Computed values

single Ru adatom at a densely packed step edge of V(110)
functional: transition-state theory on r2SCAN+rVV10 with PBEsol's prefactor
remark: this method missed its lab check on barriers
step-down hop rate per path at 25 °C: 6.4e-20 s⁻¹
step-down hop rate per path at 100 °C: 1.3e-13 s⁻¹
step-down hop rate per path at 250 °C: 2.1e-06 s⁻¹
step-down hop rate per path at 400 °C: 0.021 s⁻¹

lone Bi adatom at a square-microfaceted A step on Co(0001)
functional: transition-state theory on r2SCAN+rVV10 with RPBE's prefactor
remark: this method missed its lab check on barriers
step-down hop rate per path at 25 °C: 0.50 s⁻¹
step-down hop rate per path at 100 °C: 140 s⁻¹
step-down hop rate per path at 250 °C: 86000 s⁻¹
step-down hop rate per path at 400 °C: 3e+06 s⁻¹

a single Ir adatom at a close-packed step of Nb(110)
functional: transition-state theory on PBEsol
remark: the same calculation in r2SCAN+rVV10 missed its lab check on barriers; the adatom is metastable, as it's lower once it enters or rearranges the surface
step-down hop rate per path at 25 °C: 7.2e-15 s⁻¹
step-down hop rate per path at 100 °C: 1.3e-09 s⁻¹
step-down hop rate per path at 250 °C: 0.0013 s⁻¹
step-down hop rate per path at 400 °C: 2.8 s⁻¹

lone Sn adatom at a square-microfaceted A step on Ag(111)
functional: transition-state theory on PBEsol with r2SCAN+rVV10's prefactor
remark: the same calculation in r2SCAN+rVV10 missed its lab check on barriers
step-down hop rate per path at 25 °C: 1700 s⁻¹
step-down hop rate per path at 100 °C: 100000 s⁻¹
step-down hop rate per path at 250 °C: 1.1e+07 s⁻¹
step-down hop rate per path at 400 °C: 1.5e+08 s⁻¹

a single Pt adatom at an A step (with a square microfacet) of Cu(111)
functional: transition-state theory on PBEsol with r2SCAN+rVV10's prefactor
remark: the same calculation in r2SCAN+rVV10 missed its lab check on barriers; the adatom is metastable, as it's lower once it enters or rearranges the surface
step-down hop rate per path at 25 °C: 5.8e-07 s⁻¹
step-down hop rate per path at 100 °C: 0.0029 s⁻¹
step-down hop rate per path at 250 °C: 49 s⁻¹
step-down hop rate per path at 400 °C: 11000 s⁻¹

a single In adatom at a B step (with a triangular microfacet) of Ir(111)
functional: transition-state theory on RPBE with r2SCAN+rVV10's prefactor
remark: the same calculation in r2SCAN+rVV10 missed its lab check on barriers
step-down hop rate per path at 25 °C: 7.9e+09 s⁻¹
step-down hop rate per path at 100 °C: 2.1e+10 s⁻¹

isolated Fe atom adsorbed at the B-type ledge of Ti(0001) (triangular microfacet geometry)
functional: transition-state theory on PBEsol
remark: the same calculation in r2SCAN+rVV10 missed its lab check on barriers; the adatom is metastable, as it's lower once it enters or rearranges the surface; functionals disagree on its spin
step-down hop rate per path at 25 °C: 8.8e-10 s⁻¹
step-down hop rate per path at 100 °C: 1.8e-05 s⁻¹
step-down hop rate per path at 250 °C: 1.5 s⁻¹
step-down hop rate per path at 400 °C: 800 s⁻¹